{"compound": "monoclinic HfSn2SSe5", "space_group": "Cm, No. 8", "system": "two-dimensional crystal, 2 layers thick", "method": "LDA", "remark": "doubtful", "EA [eV]": 5.75}
{"compound": "trigonal SnGe2Se3", "space_group": "P3m1, No. 156", "system": "(11-20) slab, 4.0 Å thick film", "method": "PBEsol", "EA [eV]": 3.87}
{"compound": "alpha-cristobalite SiO2", "space_group": "P43212", "system": "(100) surface, 7.6 Å film", "method": "r2SCAN+D3(BJ)", "EA [eV]": 1.95, "lab value": "SiO2 (amorphous): electron affinity = 0.9 eV (300 K, approximate)"}
{"compound": "tetragonal Pb3STe2", "space_group": "I4/mmm, No. 139", "system": "(1 0 0) slab, 4.5 Å thick film", "method": "PBE", "EA [eV]": 3.59}
{"compound": "orthorhombic GeSiO4", "space_group": "C222_1, No. 20", "system": "(1 1 0) slab, 15.2 Å thick film", "method": "PBE0@PBE", "EA [eV]": 3.45}
{"compound": "orthorhombic lithium vanadium aluminum oxide Li2VAlO4", "space_group": "Pmmn, No. 59", "system": "(1 0 0) slab, 8.1 Å thick film", "method": "PBEsol", "EA [eV]": 2.37}
{"compound": "indium gallium selenide In2GaSe3", "system": "two-dimensional crystal", "method": "PBEsol", "EA [eV]": 4.27}
{"compound": "monoclinic H4CdZnO4", "space_group": "P2/m, No. 10", "system": "two-dimensional crystal, 2 layers thick", "method": "r2SCAN", "EA [eV]": 1.52}